golden rule with model ε(q) on k·p from HSE with spin-orbit coupling, exact exchange interpolated by composition gives GaSb at +1.5% strain a log₁₀ C$_n$ (direct Auger) of -28.91 cm⁶/s and a log10 of the direct hhe Auger coefficient of -28.76 cm⁶/s.